trigonal tellurium, K_i, chemical potentials referenced to the elemental phases by rev-vdW-DF2 with HSE06 band edges (remark: an unsure finite-size correction; a lower state may be missing; not converged with the cell's size; not checked against measurements) => E_form (EF at midgap) -0.14 eV, thermodynamically stable charge state at EF = E_VBM + Eg/2 1 e
V_O defect in the interface region of a-Al2O3 on a-SiO2, 0.9 Å into the amorphous SiO2 from interface 1, total charge 0, reaction: Si-Si + H2O → Si-OH + H-Si by RPBE (remark: one path at one site in one model; an end point may not be fully relaxed; more than one step, with one saddle converged; not checked against measurements) => relative energy of the transition state (zero: separated neutral site and H2O gas molecule) 2.25 eV
aqueous oxidation of the Si-Si bond of SiH2-SiH2 in the ring SiH2(SiH2)5 (a cluster model of amorphous silicon) by peracetic acid, oxidation in a single elementary step, 1 molar etchant, 3 more waters included explicitly by ωB97M-V/SMD//B3LYP-D4 (remark: this method missed its lab check; the change with temperature is unreliable) => ΔG‡(80 °C, largest rise from reactants or any earlier minimum) 127.9 kJ/mol, base-10 logarithm of the per-bond Eyring rate in s⁻¹ at 80 °C and an etchant concentration of 1 mol L⁻¹ -6.1
a-In-Ga-O (cation ratio In:Ga = 3:1), O atom (bonded to 3 In and 1 Ga; 3.71 Å from the defect) at interstitial H (charge -1; as a hydroxyl; nearest metals In at 2.5 Å, In at 2.5 Å, In at 2.6 Å, In at 2.8 Å and In at 3.2 Å) by r2SCAN (remark: not checked against measurements; a learned potential made the glass; metals trap two of the electrons, and in HSE06 such forms are almost never as stable as charge +1; includes a lasting rearrangement of the glass; without the cell's charged background, about 0.2 eV higher per unit of positive charge; with the core hole its sign may differ) => O 1s BE shift (initial state only) vs. mean O BE of the defect-free film 0.40 eV, initial-state contribution to the O 1s binding energy shift, referenced to the same atom with no defect present -0.08 eV